{"formula": "bare alpha-Al2O3(0001)", "case": "etch step *OH + *OH → *O + H2O(g) (H2O forming from OH and a neighbouring OH; once the site has reacted with 2 HCl), 1.37 nm^2 surface supercell", "xc": "ωB97M-V//r2SCAN+rVV10", "remark": "not checked against measurements; the initial surface may have a lower form", "activation barrier [eV]": 1.55, "reverse barrier (from the adsorbed products) [eV]": 0.02, "overall barrier (largest rise from any state to a later one, desorption included) [eV]": 2.89}
{"formula": "an isolated pair of neutral K and Pd atoms", "case": "lowest electronic state found, head-on collision, by centre-of-mass energy", "xc": "scalar-relativistic CCSD(T)", "remark": "not checked against measurements", "distance of closest approach (at 1000 eV) [Å]": 0.580, "distance of closest approach (at 3000 eV) [Å]": 0.3955}
{"formula": "interstitial B at the (211) twin boundary in θ-CuAl2", "case": "lowest-energy site, one solute atom per 0.74 nm²", "xc": "DFT-r2SCAN", "shortest B-Al distance from the solute [Å]": 2.17, "shortest B-Cu distance from the solute [Å]": 2.27, "Voronoi volume of the B solute [Å³]": 10.1}
{"formula": "surface reaction Co(CH2CHCH2)_ads → Co(CH2CHCH)_ads + H_ads on CoAl(110), Al/Co termination", "xc": "harmonic transition-state theory on rev-vdW-DF2", "remark": "this method missed its lab check on barriers; the program warned about an electronic state", "log10 of the forward rate constant in s⁻¹ (200 °C)": 9.5, "log10 of the forward rate constant in s⁻¹ (300 °C)": 10.0, "log10 of the forward rate constant in s⁻¹ (400 °C)": 10.4}
{"formula": "disilicon dinitride oxide", "sg": "Cmc21, No. 36", "case": "Fe incorporated on the Si sublattice, charge -2, spin 2, about C1 symmetry, nucleus: Si with 1 O at 1.65 Å and 3 N at 1.65 to 1.75 Å, 3.06 Å from the atom with the most spin", "xc": "r2SCAN on HSE06 geometries", "remark": "the isotropic part lacks core polarization", "isotropic ²⁹Si hyperfine coupling a [MHz]": -2.84, "axial ²⁹Si hyperfine coupling b (A∥ = a + 2b) [MHz]": -0.52}
{"formula": "In2O3 in the amorphous phase", "case": "O atom (bonded to 4 In at 2.13 to 2.31 Å), quenched structure 4, no defects", "xc": "r2SCAN with semicore states", "remark": "such values missed their lab check; a learned potential made the glass", "quadrupole coupling C_Q of ¹⁷O [MHz]": 1.93}
{"formula": "substitutional N at the O site in low-density amorphous InGaZnO4 (ρ = 5.53 g/cm³)", "case": "at an O site with original In–O bond lengths of 2.13, 2.16, 2.22 and 2.34 Å", "xc": "DD-PBE0", "remark": "a learned potential made the glass; not checked against measurements, and a related check on crystals missed; a single hole may be bound too weakly; one site in one model", "transition level below conduction band (+1/0) [eV]": 1.43, "transition level below conduction band (0/-1) [eV]": 1.42, "transition level above valence band (+1/0) [eV]": 2.06, "transition level above valence band (0/-1) [eV]": 2.07}
{"formula": "reaction TiCpCl3* → Ti(cyclo[CCHCHCHCH])Cl3* + H* on Si-terminated TiSi(210) (axes b < c < a)", "xc": "RPBE//rev-vdW-DF2", "remark": "this method puts whole depositions too far uphill; a bond is so stretched that an adsorbate may be little more than its pieces", "reaction energy (each species adsorbed separately) [eV]": 0.26}
{"formula": "amorphous SiO2 with 4.1 OH per nm²", "case": "etch step (*O)SiF3 + HF(g) → *OH + SiF4(g) (HF breaking the last Si-O back bond; once the site has reacted with 2 HF), at a site where one Si atom starts bonded to F at 1.56, F at 1.57, F at 1.57, O at 1.60 Å, 1.45 nm² cell", "xc": "RPBE//r2SCAN+rVV10", "remark": "not checked against measurements; a better way to the gas may need less; one patch of a glass that a learned potential made; one site of one small amorphous model; the surface is metastable, as it has a lower form", "desorption energy of the gaseous product [eV]": -0.04}
{"formula": "diamond cubic elemental silicon", "sg": "Fd-3m, No. 227", "case": "Mg substitutional, charge -1, C3v but nearly Td symmetry, atom: the defect's Mg, with 4 Si as neighbours", "xc": "HSE06 at r2SCAN's lattice", "single-atom (Einstein) wavenumber (stiffest axis, with all other atoms held, 64-site cell, one k-point) [cm-1]": 308}
{"formula": "the gas-phase dissociative electron attachment e⁻ + SiMe2(NH2) → SiMe2⁻ + NH2", "xc": "B2GP-PLYP-D3(BJ)//ωB97X-D3(BJ)", "remark": "not checked against measurements", "thermochemical threshold energy at 0 K [eV]": 3.06}
{"formula": "amorphous InGaZnO_x (In/Ga/Zn molar ratio 3/1/2)", "case": "Zn atom (bonded to 5 O; 3.50 Å from the defect) at an O vacancy holding one H (charge +1; as H on metal; the missing O was bonded to 2 In and 1 Ga; nearest metals In at 2.0 Å, In at 2.4 Å, Ga at 2.4 Å, Ga at 3.2 Å and Zn at 3.5 Å)", "xc": "DFT-r2SCAN", "remark": "such values missed their lab check; a learned potential made the glass", "quadrupole coupling C_Q of ⁶⁷Zn [MHz]": 21.2, "field-gradient asymmetry η": 0.73}
{"formula": "yttrium aluminum garnet (Y3Al5O12)", "case": "Zn interstitial", "xc": "r2SCAN with HSE06 band edges", "remark": "a lower state may be missing; a charge may not be stable", "zero phonon line (hole capture at charge +1) [eV]": 5.33, "relaxation energy (hole capture at charge +1) [eV]": 1.60, "mean phonon energy (hole capture at charge +1) [meV]": 68, "lower bound on the Huang Rhys factor (hole capture at charge +1)": 23.6, "classical barrier to nonradiative capture (hole capture at charge +1) [eV]": 2.17, "emission width at 300 K (hole capture at charge +1) [eV]": 0.83}
{"formula": "platinum dialuminide", "sg": "Fm-3m, No. 225", "case": "CaF2-type, under uniaxial tensile stress along [100]", "xc": "DFT-r2SCAN", "remark": "past the first instability in r2SCAN", "transverse strain (along [010], at 25% tensile strain) [%]": -8.3, "transverse strain (along [010], at 27.5% tensile strain) [%]": -8.8, "transverse strain (along [010], at 30% tensile strain) [%]": -9.4, "transverse strain (along [010], at 32.5% tensile strain) [%]": -9.8, "transverse strain (along [010], at 35% tensile strain) [%]": -10.1, "transverse strain (along [010], at 37.5% tensile strain) [%]": -10.5}
{"formula": "surface reaction AlH(CH3)2Cl_ads → Al(CH3)2Cl_ads + H_ads on IrAl(110), Al/Ir termination", "xc": "harmonic transition-state theory on r2SCAN+rVV10//rev-vdW-DF2", "remark": "the same calculation in rev-vdW-DF2 missed its lab check on barriers; a bond is so stretched that an adsorbate may be little more than its pieces", "log10 of the forward rate constant in s⁻¹ (200 °C)": 12.2, "log10 of the forward rate constant in s⁻¹ (300 °C)": 12.4, "log10 of the forward rate constant in s⁻¹ (400 °C)": 12.6}
{"formula": "reaction Si(OH)3-SiH2OH + HF2⁻ (Si-Si cleavage, aqueous, Si cluster model)", "case": "associative attack at 1 molar etchant, with 3 more water molecules included explicitly", "xc": "ωB97M-V/SMD//B3LYP-D4", "remark": "this method missed its lab check", "Gibbs energy of the reactant complex relative to the separated reactants (25 °C) [kJ/mol]": 2.5, "Gibbs energy of the first transition state relative to the separated reactants (Si-F forms and H transfer, 25 °C) [kJ/mol]": 33.8, "Gibbs energy of the first intermediate relative to the separated reactants (adduct, 25 °C) [kJ/mol]": 27.6, "Gibbs energy of the second transition state relative to the separated reactants (Si-Si breaks, 25 °C) [kJ/mol]": 60.9, "Gibbs energy of the second intermediate relative to the separated reactants (with the bond broken and a new group on the center, 25 °C) [kJ/mol]": 31.7, "Gibbs energy of the third transition state relative to the separated reactants (2 H transfers, 25 °C) [kJ/mol]": 40.5}
{"formula": "monoclinic hafnium(IV) oxide", "case": "S incorporated on the O sublattice, charge -1, spin 1/2, on the O site with 3 Hf at a mean 2.08 Å, about C1 symmetry, nucleus: Hf with 7 O at 2.05 to 2.26 Å, 5.58 Å from the atom with the most spin", "xc": "DFT-HSE06", "remark": "hardly checked against measurements for such a metal; the orbital term is left out, and may be large; the isotropic part lacks core polarization", "principal ¹⁷⁷Hf hyperfine value (smallest in size) [MHz]": 11.8, "principal ¹⁷⁷Hf hyperfine value (middle in size) [MHz]": 12.5, "principal ¹⁷⁷Hf hyperfine value (largest in size) [MHz]": 12.8}
{"formula": "H2O2-mediated oxidation of the silicon model compound Si(SiH3)2(OH)–H at the Si–H bond in aqueous solution", "case": "with 3 extra explicit solvent waters and 1 molar etchant, an alternative (concerted oxidation) to the lowest-lying pathway found", "xc": "ωB97M-V/C-PCM//B3LYP-D4", "remark": "this method missed its lab check; probably too high, as this functional overestimates saddles with a long O-O bond", "Gibbs energy barrier at 25 °C (largest rise from the reactants or any minimum reached first) [kJ/mol]": 166.8}
{"formula": "SiH2N(CH3)2* → N(CH3)2* + SiH2* on Si-terminated C54-TiSi2(111)", "xc": "rev-vdW-DF2", "N-Si distance in the transition state (breaking bond) [Å]": 2.94, "magnitude of the transition state's imaginary frequency (rigid slab) [cm-1]": 139, "net Bader charge on the adsorbate in the transition state [e]": -0.74, "zero-point correction to the forward barrier [eV]": -0.08}
{"formula": "single N-for-O substitution in an amorphous oxide with cation composition In:Ga:Zn = 4:1:1", "case": "at an O site with original In–O bond lengths of 2.12, 2.15, 2.17 and 2.20 Å", "xc": "HSE06 (relaxed in HSE06)", "remark": "a learned potential made the glass; not checked against measurements, and a related check on crystals missed; one site in one model", "reaction energy of filling the O vacancy (negative if favourable) (from ½N2, charge 0 when empty and -1 when filled, Fermi level at the conduction band minimum) [eV]": 0.58, "reaction energy of filling the O vacancy (negative if favourable) (from ½N2, charge +2 when empty and -1 when filled, Fermi level at the conduction band minimum) [eV]": 1.69}
{"formula": "H interstitial at SiO2/4H-SiC interfaces on the two polar faces", "case": "4.1 Å into the amorphous SiO2 from interface 2, the C face, (000-1), of 4H-SiC against SiO2, bonded to 1 O at charge +1, bonded to 1 Si at charge -1", "xc": "DFT-r2SCAN", "remark": "one site in one model; the same calculation in HSE06 missed its lab check", "effective correlation energy U (charge 0) [eV]": -0.82}
{"formula": "removal of one hydrogen atom from an isolated H2Se molecule to leave SeH", "xc": "ωB97M-V//ωB97X-D3(BJ)", "remark": "not checked against measurements", "bond dissociation energy at 0 K [eV]": 3.26}
{"formula": "bare (111)-oriented copper surface", "case": "ordered monolayer of the thiol C12H10S (R-SH → RS* + ½ H2, R = biphenyl-4-yl), molecular coverage 4.55 nm⁻², 2 per periodic cell", "xc": "optB88-vdW on rev-vdW-DF2 geometries", "remark": "not checked against measurements; without the metal adatoms that real thiolates bind", "reaction energy per molecule (from the uncoated surface and the gas, negative if favourable) [eV]": -1.89}
{"formula": "SiCl4* dissociation to SiCl3* and Cl* on the Ni/Si-terminated NiSi(111) surface with 2.6 preadsorbed Si atoms per nm²", "case": "cell cross-section 1.16 nm^2", "xc": "optB88-vdW//rev-vdW-DF2", "remark": "the same calculation in rev-vdW-DF2 missed its lab check on clean surfaces' barriers; it binds differently on the clean surface", "energy of the transition state less that on the clean surface, both relative to the gas [eV]": 0.08}
{"formula": "clean silicon (001) 2×1 surface under an equibiaxial in-plane strain of −1.5%", "case": "reaction Ga (second layer) + Si (top layer) → Ga (top layer) + Si (second layer) (direct exchange between the top two layers; the two bonded atoms swap places directly, with no adatom or vacancy to help), periodic surface cell, 2.29 nm²", "xc": "transition-state theory on r2SCAN+rVV10", "remark": "not checked against measurements", "log10 of the rate constant of crossing the barrier in s⁻¹ (from an intermediate, 400 °C)": 4.8, "log10 of the rate constant of crossing the barrier in s⁻¹ (from an intermediate, 600 °C)": 6.7, "log10 of the rate constant of crossing the barrier in s⁻¹ (from an intermediate, 800 °C)": 8.0, "log10 of the rate constant of crossing the barrier in s⁻¹ (from an intermediate, 1000 °C)": 8.8}
{"formula": "decomposition of adsorbed Rh(CH2CHCH)(CO)2 to adsorbed Rh(CO)2 and adsorbed CH2CHCH on the Rh(111) surface", "xc": "rev-vdW-DF2", "remark": "DFT didn't follow the whole path", "Rh-C distance in the transition state (breaking bond) [Å]": 3.49, "magnitude of the transition state's imaginary frequency (rigid slab) [cm-1]": 79, "net Bader charge on the adsorbate in the transition state [e]": -0.57, "zero-point correction to the forward barrier [eV]": -0.07}
{"formula": "tantalum(IV) carbide", "sg": "Fm-3m, No. 225", "case": "randomly distributed substitutional S on C sites, defect-to-lattice-site ratio 12.0:100, corresponding to 24% of the carbon positions", "xc": "r2SCAN on PBEsol geometries", "rough share of the projected density of states at the Fermi level (on Ta) [%]": 88, "rough share of the projected density of states at the Fermi level (on C) [%]": 9, "rough share of the projected density of states at the Fermi level (on S) [%]": 3}
{"formula": "Ni5Al3", "sg": "Cmmm, No. 65", "case": "cell chosen so that a < b", "xc": "RPBE + defect scattering theory", "remark": "not checked against measurements", "residual resistivity per at.% of excess Ni (dilute limit, with Ni on Al's site as the compensating defect, at the 2b Al site) [μΩ cm]": 11.6, "residual resistivity per at.% of excess Al (dilute limit, with Al on Ni's site as the compensating defect, at the 2a Ni site) [μΩ cm]": 22.1}
{"formula": "reactant-side complex on the gas-phase pathway from Si(OCH3)3(CH2CH2CH3) + cyclo[OSiH2OSiH2] to Si(OCH3)2(CH2CH2CH3)(OSiH2OSiH2OCH3)", "case": "singlet; second reactant: a molecular model of a siloxane ring of two Si; surface modeled: silica", "xc": "PBE0-D3(BJ)//ωB97X-D3(BJ)", "remark": "not checked against measurements", "enthalpy at 298 K relative to the separated reactants [kJ/mol]": -33.2}
{"formula": "bare (110)-oriented molybdenum surface", "case": "C atom (in C6H13S; bonded to 2 H, C and S) of reacted HexSH (split into C6H13S (on Mo) and H (on Mo)), surface coverage 0.89 nm⁻²", "xc": "r2SCAN+rVV10", "remark": "other products may be lower", "bond length C-H [Å]": 1.09, "bond length C-C [Å]": 1.52, "bond length C-S [Å]": 1.86, "height above the adsorbate-free surface's top heavy atom [Å]": 3.6}
{"formula": "3C-carborundum", "case": "Fe interstitial, neutral defect with 2 unpaired electrons", "xc": "PBEsol (partly with r2SCAN force constants) + T-matrix", "remark": "not checked against measurements; leaves out scattering by the defect's spin or reorientation; from a small supercell, whose images affect the defect strongly; the force constants are rough", "resonant phonon-scattering frequency [THz]": 5.3}
{"formula": "vapor-phase Ru(CO)3(PF3) splitting into neutral Ru(CO)3 and PF3 fragments", "xc": "B2GP-PLYP-D3(BJ)//ωB97X-D3(BJ)", "remark": "not checked against measurements", "bond dissociation energy at 0 K [eV]": 1.82}